First-principles data

Task: estimate the rev-vdW-DF2 result for dissociation of adsorbed CH3N(CH2)CCH2 into CH2CN(CH2)CH2* and H* on Si-terminated NiSi2(111) (remark: the barrier may be too low, as DFT didn't follow the whole path).
Answer: C-H separation at the saddle point for the dissociating bond 1.77 angstrom, absolute value of the transition-state imaginary frequency, frozen slab 565 1/cm, Q_ads^TS (Bader, net) -2.11 e and ZPE correction to the forward barrier -0.13 eV

Task: estimate the scalar-relativistic r²SCAN result for the Cr–Ru pair (neutral atoms, isolated) (lowest electronic state found, positive if the Ru end is positive).
Answer: dipole moment at R = 0.6 Å -0.89 D, dipole moment at R = 0.7 Å -1.21 D, dipole moment at R = 0.8 Å -1.04 D, dipole moment at R = 0.9 Å -1.09 D, dipole moment at R = 1 Å -1.54 D and dipole moment at R = 1.1 Å -1.29 D